gas-phase ion-pair formation e⁻ + Nb(NtBu)Br → NbBr⁻ + NtBu⁺ (rearranged) + e⁻ by B2GP-PLYP-D3(BJ)//ωB97X-D3(BJ) (remark: not checked against measurements; a ground state's spin is unsure) → thermodynamic threshold energy at 0 K 10.76 eV